{"formula": "LiRhPtSi", "sg": "F-43m", "xc": "r²SCAN", "nearest-neighbour Li–Pt distance [angstrom]": 2.52, "nearest-neighbour Li–Rh distance [angstrom]": 2.52, "nearest-neighbour Rh–Si distance [angstrom]": 2.52}
{"formula": "CsAgHgCl4", "sg": "P21/m", "xc": "r²SCAN+rVV10", "nearest-neighbour Hg–Cl distance [angstrom]": 2.42, "nearest-neighbour Ag–Cl distance [angstrom]": 2.61, "nearest-neighbour Cs–Cl distance [angstrom]": 3.38}
{"formula": "Cu2MnTe3", "sg": "P21/m", "xc": "r²SCAN+rVV10", "distance between nearest copper atoms [angstrom]": 2.58, "nearest-neighbour Cu–Te distance [angstrom]": 2.58, "nearest-neighbour Mn–Te distance [angstrom]": 2.70}
{"formula": "Na2CaCuF6", "sg": "P2_1/c", "xc": "r²SCAN+U", "nearest-neighbour Cu–F distance [angstrom]": 1.93, "nearest-neighbour Ca–F distance [angstrom]": 2.22, "nearest-neighbour Na–F distance [angstrom]": 2.25}
{"formula": "Hf2ZrAu", "sg": "P4/mmm", "xc": "r²SCAN", "nearest-neighbour Hf–Au distance [angstrom]": 2.96, "nearest-neighbour Hf–Zr distance [angstrom]": 3.14}
{"formula": "ReOCl4", "sg": "P2_1/c", "xc": "r²SCAN+rVV10", "nearest-neighbour Re–O distance [angstrom]": 1.65, "nearest-neighbour Re–Cl distance [angstrom]": 2.27}
{"formula": "γ-ZrP (Zr(H2PO4)(PO4)·2H2O)", "xc": "r²SCAN+rVV10", "nearest-neighbour H–O distance [angstrom]": 0.97, "nearest-neighbour P–O distance [angstrom]": 1.52, "nearest-neighbour Zr–O distance [angstrom]": 2.03}
{"formula": "TlNpMoO6", "sg": "P-31c", "xc": "r²SCAN+U", "nearest-neighbour Mo–O distance [angstrom]": 1.96, "nearest-neighbour Np–O distance [angstrom]": 2.08, "nearest-neighbour Tl–O distance [angstrom]": 2.84}